First-principles data

[r²SCAN] orthorhombic W3VO8 (Pmmm, #47): V/N = 10.9 Å³/atom
[r2SCAN+rVV10] hexagonal Mo2WTaSe8 (P-6m2, #187): V/N = 21.1 Å³/atom